When ordered Nb0.5Ta0.5C (P4/mmm) is calculated with SevenNet-l3i5 (machine-learned potential), the Voigt–Reuss–Hill shear modulus is 162.3 GPa, the Young's modulus (Voigt–Reuss–Hill average) is 414.5 GPa, the C11 is 513.5 GPa, the C12 is 276.7 GPa, the C13 is 136.2 GPa and the C33 is 663.5 GPa.

When ZnSn2O5 (Cmcm) is calculated with PBE, the conduction-band effective mass is 0.20 mₑ.